Computed values

Calculations on LuCoGa5 (P4/mmm, no. 123) (r2SCAN structure) with HSE06 hybrid DFT yield a product ρλ of resistivity and mean free path (constant mean free path, along a) of 13.7 ×10⁻¹⁶ Ω m², a product ρλ of resistivity and mean free path (constant mean free path, along c) of 26.4 ×10⁻¹⁶ Ω m² and a product ρλ of resistivity and mean free path (constant mean free path, from the conductivity's mean over directions) of 16.3 ×10⁻¹⁶ Ω m². With r2SCAN meta-GGA, we obtain for a Ga atom (bonded to 4 O; 3.67 Å from the defect) at interstitial H (charge -1; as a hydroxyl; nearest metals Ga at 2.4 Å, In at 2.6 Å, Zn at 2.7 Å, In at 2.7 Å and In at 2.9 Å) in amorphous In-Ga-Zn oxide (In:Ga:Zn = 3:1:2) (remark: such values missed their lab check; a learned potential made the glass; metals trap two of the electrons, and in HSE06 such forms are almost never as stable as charge +1; includes a lasting rearrangement of the glass) a quadrupole coupling C_Q of ⁷¹Ga of 7.7 MHz and a field-gradient asymmetry η of 0.61.